First-principles data

VCuZn$_6$ in P4/mmm, no. 123, neutral zinc antisite on the vanadium site, 32-atom cell, chemical potentials of the pure elements / DFT-PBEsol / formation energy: 0.38 eV
stishovite (silica) in P4$_2$/mnm, no. 136, (101) facet, film thickness 9.0 Å / HSEsol / electron affinity: 2.14 eV [experimental value: SiO2 (amorphous): electron affinity = 0.9 eV (298 K)]
CsZn4As3 in P4/mmm, neutral As vacancy (8-fold site), 32-atom cell / DFT (r2SCAN) / mean outward shift of the defect site's first shell of neighbours: -0.255 Å / largest shift of a host atom: 0.277 Å
OsTlCl$_6$ in R-3m, no. 166, neutral thallium monovacancy, 32-atom cell, chemical potentials of the pure elements / BLYP (remark: doubtful: it includes the strain energy of another functional's geometry) / formation energy: 2.77 eV
Ca$_2$PtAu in P2$_1$/m, no. 11, (010) facet, film thickness 4.4 Å / hybrid DFT (HSE06) / work function: 3.11 eV
Pb$_3$SeTe$_2$ in P-1, no. 2, neutral tellurium monovacancy (site 2 of 3), 24-atom cell, chemical potentials of the pure elements / hybrid DFT (HSE06) (remark: doubtful: it includes the strain energy of another functional's geometry) / formation energy: 2.34 eV
Pb$_6$SnS$_7$ in Immm, no. 71 / hybrid DFT (HSE06) / computed widest gap near the Fermi level: 0.608 eV / computed gap between filled and empty levels: 0.608 eV
IrZnIn2 in P63/mmc / r2SCAN+SOC / density of states within about 0.4 eV of the Fermi level: 0.218 states/eV per atom